Computed values

Within r2SCAN+rVV10, the reaction [C4H12NSi]* + Ru(acac)2(CO)2 → [C4H12NSi]Ru(acac)2(CO)* + CO (Ru(acac)2(CO)2 = bis(acetylacetonato)dicarbonylruthenium) at a full inhibitor layer of bis(dimethylamino)dimethylsilane (bound by SiMe2(NMe2)2 + H* → SiC4H12N* + C2H7N; 2.1 per nm²), less one molecule per cell, on OH-terminated amorphous SiO2 (4.1 OH nm⁻²) (1.45 nm² cell) (remark: one patch of a glass that a learned potential made; the reference layer relaxed to a lower form; the slab has a lower form) is found to have a reacting Ru-N distance at the transition state of 2.21 Å and a reacting Ru-C distance at the transition state of 2.54 Å.

The reaction [C6H6N]* + Ru(tmm)(CO)3 → [C6H6N]Ru(tmm)(CO)2* + CO (Ru(tmm)(CO)3 = tricarbonyl(trimethylenemethane)ruthenium) at a full inhibitor layer of aniline (bound by aniline → C6H6N* + ½ H2; 4.5 per nm²), less one molecule per cell, on bare TiN(100) surface (1.78 nm² cell) was studied in r2SCAN+rVV10 (remark: an unconfirmed saddle), where its reacting Ru-N distance at the transition state equals 2.87 Å and its reacting Ru-C distance at the transition state equals 2.75 Å.

The reaction Ru(tmm)(CO)3 → Ru(tmm)(CO)2* + CO (Ru(tmm)(CO)3 = tricarbonyl(trimethylenemethane)ruthenium) at a full inhibitor layer of hexafluoroacetylacetone (enol) (bound by Hhfac + NH2* → C5HO2F6* + NH3; 1.7 per nm²), less one molecule per cell, on NH2/NH-terminated amorphous Si3N4 (4.3 NH2/nm², 4.3 NH/nm²) (1.16 nm² cell) was studied in r2SCAN+rVV10 (remark: an unconfirmed saddle; one patch of a glass that a learned potential made; the slab has a lower form), where its reacting Ru-N distance at the transition state equals 2.79 Å and its reacting Ru-C distance at the transition state equals 2.65 Å.

Within r2SCAN+rVV10, the reaction [C6H6N]* + RuCpEt(CO)2 → [C6H6N]Ru(C5H5)Et(CO)* + CO (RuCpEt(CO)2 = dicarbonyl(cyclopentadienyl)(ethyl)ruthenium) at a full inhibitor layer of aniline (bound by aniline → C6H6N* + ½ H2; 1.9 per nm²) on clean (0001) facet of Ru (1.57 nm² cell) is found to have a reacting Ru-N distance at the transition state of 2.25 Å and a reacting Ru-C distance at the transition state of 2.63 Å.